First-principles data

[scalar-relativistic MP2] an isolated pair of neutral Ir and Pt atoms, lowest electronic state found, relative to the separate atoms (remark: not checked against measurements): interaction energy at a separation of 0.45 Å = 7867.5 eV, interaction energy at a separation of 0.5 Å = 5478.7 eV, interaction energy at a separation of 1 Å = 318.2 eV
[r2SCAN+rVV10] bare Cu(111) surface, surface Cu atom (bonded to 9 Cu, and to 2 Si of the adsorbate; 0.1 Å above the adsorbate-free surface's top heavy atom) beside intact adsorbed Si2H6, 1.14 nm⁻² coverage (remark: partly dissociated, with a bond stretched by over 18%; at best metastable, as a reacted form is lower): lower end of the Cu–Cu bond-length range = 2.51 Å, d_max(Cu–Cu) = 2.61 Å, distance from Cu to the nearest Si atom of the adsorbate = 2.30 Å, distance from Cu to its farthest bonded Si neighbour in the adsorbate = 2.34 Å
[r2SCAN+rVV10] single Ru atom on free-standing graphene with a six-atom vacancy (one ring removed) whose 6 edge atoms are each terminated by one F, where the atom settles on the sheet: q_Bader(Ru) = 0.54 e, Hirshfeld atomic spin moment, Ru = 1.92 Bohr magnetons, total spin moment of the cell = 2 Bohr magnetons, nearest-neighbour Ru–C distance = 2.02 Å
[rev-vdW-DF2] reaction (1/2) Ga2Cl4H2(cr) → GaCl2H(g), molecular crystal, sp. gr. C2/c, Z(primitive) = 2 (remark: this method missed its lab check on differences between like compounds; this functional's sublimation energies depend on the pseudopotentials): ΔE_sub (static, no vibrations) = 87.8 kJ mol⁻¹, solid-to-gas enthalpy change at 298 K = 82.4 kJ mol⁻¹
[r2SCAN+rVV10] single Ru atom adsorbed on Ta(110) (remark: this method missed its lab check on barriers): Ea for hopping along the fast-diffusion direction = 0.676 eV
[PBEsol] β-Si3N4(0001) (NH2: 6.0 nm⁻², NH: 6.0 nm⁻²), band of the scissor of NH2 bonded to Si (2 modes per cell) at the reacting site before the step N-H* + SiMe2(NMe2)2 → N-SiMe(NMe2)2* + CH4, computational cell 1.5 nm² in area (remark: such values missed their lab check in r2SCAN+rVV10): ω_harm (intensity-weighted mean) = 1442 cm⁻¹
[detailed balance with unit sticking on optB88-vdW//rev-vdW-DF2] CH3OH on the Ru/Si-terminated CsCl-type RuSi(110) surface (remark: the same calculation in rev-vdW-DF2 missed its lab check on binding energies): lg(k_des/s⁻¹) at T = 200 °C = 10.3, lg(k_des/s⁻¹) at T = 300 °C = 11.3, lg(k_des/s⁻¹) at T = 400 °C = 11.9
[PBE0-D3(BJ)/SMD//B3LYP-D4] Si-N bond breaking by H2O (aqueous, Si3N4 cluster model Si(NH2)F2-NHSiH3), alternative associative route rather than the lowest found, in neat water with 3 additional explicit waters (remark: this method missed its lab check; the vibrations don't confirm a saddle; ωB97M-V's Si-N barriers are far below those from measured etch rates): activation free energy at 25 °C (largest rise from the reactants or any earlier minimum) = 62.7 kJ mol⁻¹